DFT results

Y2ScAs3 (space group I4/mmm) was studied in r2SCAN, where its formation enthalpy equals -1.71 eV per atom. Within r2SCAN, BaPd5Au7 (space group Imm2) is found to have a mean imaginary dielectric constant ε₂ due to interband transitions at wavelengths of 800 to 2500 nm of 38. LuNiGa2 (space group Cmcm) was studied in r2SCAN, where its reflectivity at 450 nm equals 47 %, its reflectivity at 550 nm equals 55 %, its reflectivity at 633 nm equals 60 % and its reflectivity at 650 nm equals 60 %. Within r2SCAN, RhPdSb4 (space group P2_1/c) is found to have a density of states at the Fermi level of 0.48 per eV per atom. Ca2In2Ga (space group C2/m) was studied in r2SCAN, where its worst-axis resistivity scaling figure of merit ρ0 × λ equals 70.7 ×10⁻¹⁶ Ω m². Within r²SCAN+rVV10 shifted to the HSE06 gap, NaCaCl3 (space group R-3) is found to have a zero-frequency electronic refractive index of 1.63, a high-frequency dielectric constant of 2.66, an index of refraction at 589 nm of 1.65, a long-wavelength birefringence of 0.008, a birefringence (λ = 589 nm) of 0.009 and an Abbe number (νd) of 47. MgPd12Ga3 (space group P4/mmm) was studied in r2SCAN, where its ε″ (interband, 0.5 eV) equals 68, its ε″ (interband, 0.75 eV) equals 50, its ε″ (interband, 1 eV) equals 34, its ε″ (interband, 1.25 eV) equals 25, its ε″ (interband, 1.5 eV) equals 22 and its ε″ (interband, 2 eV) equals 27. Within r²SCAN+U, MgCdCr4O8 (space group F-43m) is found to have an EFG Vzz (Cr) of -1.74 ×10²¹ V/m², an asymmetry parameter η of the Cr EFG tensor of 0.18, a magnitude of CQ(Cr) of 6.33 MHz and a highest nuclear quadrupole resonance frequency of chromium of 3.18 MHz. Sr3FeSb2O9 (space group C2/m) was studied in HSE06, where its calculated band gap equals 0.18 eV. Within r2SCAN, CaAlGeF (space group P4/nmm) is found to have an energy separation between the two highest valence bands of 0.00 eV. Eu2W3O12 (europium(III) tungstate) (space group C2/c) was studied in r2SCAN, where its oxygen 2p occupation number per atom equals 4.8 and its occupied O 2p band centre relative to the VBM equals -2.22 eV. double perovskite Sr2TmRuO6 was studied in r²SCAN shifted to the HSE06 gap, where its refractive index at 589 nm in a direction 10° from the a axis equals 2.34, its refractive index at 589 nm for light polarized along b equals 2.35 and its n(589 nm) nearly ⊥ ab equals 2.40.